diamond (C), oxygen–nitrogen complex (O_C–N_C), charge 0, spin 1/2, about Cs symmetry, nucleus: O with 2 C at 1.39 Å, part of the defect, 2.01 Å from the atom with the most spin / PBEsol on HSE06 geometries / ¹⁷O isotropic hyperfine coupling constant -212 MHz / ¹⁷O dipolar hyperfine coupling T (A∥ = a_iso + 2T) -14.5 MHz / ¹⁷O C_Q -12.0 MHz / net unpaired spin inside the atomic Voronoi polyhedron 0.106 electrons
MgO (space group Fm-3m), nitrogen–nitrogen complex (N_O–N_O), charge +1, spin 1/2, about D2h symmetry, nucleus: O with 6 Mg at 2.06 to 2.15 Å, 3.35 Å from the atom with the most spin, mean of 8 alike / DD-PBE0 on HSE06 geometries (remark: this charge is never the stable one) / ¹⁷O isotropic hyperfine coupling constant -0.66 MHz / ¹⁷O dipolar hyperfine coupling T (A∥ = a_iso + 2T) -0.54 MHz / ¹⁷O C_Q -0.69 MHz / net unpaired spin inside the atomic Voronoi polyhedron 0.002 electrons
monoclinic HfO₂ (space group P2₁/c), strontium–carbon complex (Sr_Hf–C_O), charge -1, spin 1/2, on the O site with 3 Hf at a mean 2.08 Å, about C1 symmetry, nucleus: O with 3 Hf at 2.06 to 2.09 Å, 2.75 Å from the atom with the most spin / hybrid DFT (HSE06) / ¹⁷O isotropic hyperfine coupling constant -14.2 MHz / ¹⁷O dipolar hyperfine coupling T (A∥ = a_iso + 2T) -4.76 MHz / ¹⁷O C_Q 1.05 MHz / η_EFG 0.89 / net unpaired spin inside the atomic Voronoi polyhedron 0.031 electrons / atomic s spin population ρ_s (PAW sphere) 0.002 electrons
alpha-Al₂O₃, lanthanum–lanthanum complex (La_Al–La_Al), charge -1, spin 1/2, about C1 symmetry, nucleus: O with 3 Al at 1.81 to 2.01 Å and 1 La at 2.45 Å, 2.45 Å from the atom with the most spin / hybrid DFT (HSE06) / ¹⁷O isotropic hyperfine coupling constant -57.1 MHz / ¹⁷O dipolar hyperfine coupling T (A∥ = a_iso + 2T) -3.40 MHz / ¹⁷O C_Q 3.73 MHz / η_EFG 0.54 / net unpaired spin inside the atomic Voronoi polyhedron 0.066 electrons / atomic s spin population ρ_s (PAW sphere) 0.006 electrons
monoclinic ZrO₂ (space group P2₁/c), vacancy–germanium complex (V_O–Ge_Zr), charge +1, spin 1/2, on the O site with 3 Zr at a mean 2.09 Å, about C1 symmetry, nucleus: O with 1 Ge at 1.87 Å and 3 Zr at 2.19 to 2.34 Å, 1.87 Å from the atom with the most spin / DD-PBE0 on HSE06 geometries (remark: this charge is never the stable one) / ¹⁷O isotropic hyperfine coupling constant -12.0 MHz / ¹⁷O dipolar hyperfine coupling T (A∥ = a_iso + 2T) -4.27 MHz / ¹⁷O C_Q -4.05 MHz / net unpaired spin inside the atomic Voronoi polyhedron 0.024 electrons
quartz (SiO₂) (space group P3₂21), copper–gallium complex (Cuᵢ–Ga_Si), charge -1, spin 1/2, about C1 symmetry, nucleus: O with 2 Si at 1.60 to 1.64 Å, 3.24 Å from the atom with the most spin / r2SCAN on HSE06 geometries (remark: this charge is never the stable one; in a test radical the isotropic part was over 25% off the all-electron value) / ¹⁷O isotropic hyperfine coupling constant -25.9 MHz / ¹⁷O dipolar hyperfine coupling T (A∥ = a_iso + 2T) -5.14 MHz
ordered Hf₀.₅Zr₀.₅O₂ (space group Pc), titanium–fluorine complex (Ti_Hf–F_O), polar orthorhombic phase, Hf and Zr in alternate (001) planes, charge 0, spin 1/2, on the O site with 2 Hf and 1 Zr at a mean 2.11 Å, about C1 symmetry, nucleus: O with 1 Ti at 2.10 Å, 1 Hf at 2.11 Å and 2 Zr at 2.14 to 2.24 Å, 2.1 Å from the atom with the most spin / PBEsol on HSE06 geometries / ¹⁷O isotropic hyperfine coupling constant 2.65 MHz / ¹⁷O dipolar hyperfine coupling T (A∥ = a_iso + 2T) -3.50 MHz / ¹⁷O C_Q -0.55 MHz / net unpaired spin inside the atomic Voronoi polyhedron 0.028 electrons
rutile SnO2 (space group P42/mnm), Co on Sn's site, charge -1, spin 2, about D2h symmetry, nucleus: O with 3 Sn at 2.06 to 2.07 Å, 4.65 Å from the atom with the most spin, mean of 2 alike / hybrid DFT (HSE06) / ¹⁷O isotropic hyperfine coupling constant -1.55 MHz / ¹⁷O dipolar hyperfine coupling T (A∥ = a_iso + 2T) -0.40 MHz / ¹⁷O C_Q 6.60 MHz / η_EFG 0.19 / net unpaired spin inside the atomic Voronoi polyhedron 0.008 electrons / atomic s spin population ρ_s (PAW sphere) 0.001 electrons
bixbyite In₂O₃ (space group Ia-3), zinc–titanium complex (Zn_In–Ti_In), charge +1, spin 1/2, on the In site with 6 O at a mean 2.19 Å and the In site with 6 O at a mean 2.19 Å, about C1 symmetry, nucleus: O with 3 In at 2.16 to 2.26 Å, with the most spin / PBEsol on HSE06 geometries (remark: a lower, rearranged state exists) / ¹⁷O isotropic hyperfine coupling constant -23.3 MHz / ¹⁷O dipolar hyperfine coupling T (A∥ = a_iso + 2T) -81.6 MHz / ¹⁷O C_Q -6.92 MHz / net unpaired spin inside the atomic Voronoi polyhedron 0.555 electrons
rutile GeO₂ (space group P4₂/mnm), nitrogen–arsenic complex (N_O–As_Ge), charge +1, spin 1/2, about Cs symmetry, nucleus: O with 3 Ge at 1.87 to 1.92 Å, 2.68 Å from the atom with the most spin, mean of 2 alike / DD-PBE0 on HSE06 geometries / ¹⁷O isotropic hyperfine coupling constant -1.56 MHz / ¹⁷O dipolar hyperfine coupling T (A∥ = a_iso + 2T) -2.50 MHz / ¹⁷O C_Q 7.76 MHz / net unpaired spin inside the atomic Voronoi polyhedron 0.011 electrons
cubic Y₂O₃, oxygen–germanium complex (Oᵢ–Ge_Y), charge +2, spin 1/2, on the Y site with 6 O at a mean 2.28 Å, about C1 symmetry, nucleus: O with 4 Y at 2.23 to 2.34 Å, 2.73 Å from the atom with the most spin / r2SCAN on HSE06 geometries (remark: in a test radical the isotropic part was over 25% off the all-electron value) / ¹⁷O isotropic hyperfine coupling constant -13.5 MHz / ¹⁷O dipolar hyperfine coupling T (A∥ = a_iso + 2T) -13.3 MHz
zircon-type ZrSiO₄, silicon vacancy, charge 0, spin 1, about C1 symmetry, nucleus: O with 1 O at 1.20 Å and 2 Zr at 2.46 to 2.68 Å, 1.2 Å from the atom with the most spin / PBEsol on HSE06 geometries (remark: a lower, rearranged state exists; the state is in doubt) / ¹⁷O isotropic hyperfine coupling constant -12.7 MHz / ¹⁷O dipolar hyperfine coupling T (A∥ = a_iso + 2T) 34.2 MHz / ¹⁷O C_Q -9.94 MHz / net unpaired spin inside the atomic Voronoi polyhedron 0.774 electrons
wurtzite ZnO (space group P6₃mc), sodium–nitrogen complex (Na_Zn–N_O), charge -1, spin 1/2, about C3v symmetry, nucleus: O with 4 Zn at 1.96 to 1.99 Å, 3.29 Å from the atom with the most spin, mean of 6 alike / hybrid DFT (HSE06) / ¹⁷O isotropic hyperfine coupling constant 1.81 MHz / ¹⁷O dipolar hyperfine coupling T (A∥ = a_iso + 2T) -0.20 MHz / ¹⁷O C_Q -0.35 MHz / η_EFG 0.52 / net unpaired spin inside the atomic Voronoi polyhedron -0.001 electrons / integrated p spin density inside the atomic PAW sphere -0.001 electrons
zircon-type HfSiO₄, phosphorus–aluminum complex (P_Si–Al_Si), charge +1, spin 1/2, about Cs symmetry, nucleus: O with 1 Si at 1.63 Å and 2 Hf at 2.12 to 2.27 Å, 2.81 Å from the atom with the most spin, mean of 2 alike / PBEsol on HSE06 geometries / ¹⁷O isotropic hyperfine coupling constant -2.11 MHz / ¹⁷O dipolar hyperfine coupling T (A∥ = a_iso + 2T) -5.33 MHz / ¹⁷O C_Q -2.38 MHz / net unpaired spin inside the atomic Voronoi polyhedron 0.032 electrons
hexagonal La2O3 (space group P-3m1), Cr on La's site, charge 0, spin 3/2, about Cs symmetry, nucleus: O with 1 Cr at 1.94 Å and 3 La at 2.47 to 2.54 Å, 1.94 Å from the atom with the most spin / PBEsol on HSE06 geometries / ¹⁷O isotropic hyperfine coupling constant -4.80 MHz / ¹⁷O dipolar hyperfine coupling T (A∥ = a_iso + 2T) 2.31 MHz / ¹⁷O C_Q 1.10 MHz / net unpaired spin inside the atomic Voronoi polyhedron 0.046 electrons
rutile TiO2 (space group P42/mnm), Ga on Ti's site next to a vacancy of O, charge 0, spin 1/2, about C1 symmetry, nucleus: O with 3 Ti at 1.86 to 2.02 Å, 2.02 Å from the atom with the most spin / PBEsol on HSE06 geometries (remark: the defect's images may have set the spin's place) / ¹⁷O isotropic hyperfine coupling constant 4.33 MHz / ¹⁷O dipolar hyperfine coupling T (A∥ = a_iso + 2T) -1.97 MHz / net unpaired spin inside the atomic Voronoi polyhedron 0.011 electrons